DFT results

## TiTaRuAl [Pmmm, #47]
PET-MAD-S 1.6 (machine-learned potential) results
remark: doubtful: it relaxed to a cell whose proportions differ from the given one's by over 8%
bulk modulus B0: 170 GPa

## BiSbTe2I2 [Pm, #6]
optB88-vdW results
volume: 39.1 A^3/atom

## alpha-carbon monoxide, under an applied pressure of 1.5 GPa
PET-OMat-S+D3(BJ) (machine-learned potential) results
volume: 17.1 A^3/atom

## Si11C [P3m1, #156]
HSEsol results
calculated VBM–CBM gap: 0.00 eV

## SrPb2O2Cl2 [C2/m]
rVV10 results
Voigt–Reuss–Hill shear modulus: 12.61 GPa
isotropic Young's modulus in the Voigt–Reuss–Hill (VRH) scheme: 33.06 GPa
Poisson's ratio from the Hill-averaged bulk and shear moduli: 0.311

## CoRhAg2Te8 [C2/m, #12]
MS1 results
N(E) within ~0.4 eV of EF: 0.359 states/eV per atom

## LiMoCl6 [R-3, #148]
PBEsol results
ρ: 2.965 g/cm³
avg. NN distance rNN: 2.348 Å
a-axis length: 6.093 Å
c-axis length: 16.49 Å
avg. NN distance at the Li site (6 neighbors): 2.538 Å

## Hf3Ga [Pm-3n, #223]
LDA results
volume: 18.9 A^3/atom

## Fe2Co3Ni [P4mm, #99]
EAM (force field) results
lowest zone-centre optic mode frequency (negative when imaginary): 104.5 cm^-1

## K2NaRbAg2Bi2 [Pm, #6]
r²SCAN+D3(BJ)-ATM results
directionally averaged hole effective mass (harmonic mean): 1.795 mₑ
ω_max(Γ) of the simulation cell: 172.6 cm^-1

## CsPbIrH6 [P3m1, #156], using the RbPbIrH6 cell parameters
r²SCAN results
avg. NN distance rNN: 1.882 Å
avg. NN distance at the Cs site (9 neighbors): 2.888 Å

## ZrSn2Se6 [P-3m1, #164]
r²SCAN+D3(BJ)-ATM results
E_f: -0.82 eV per atom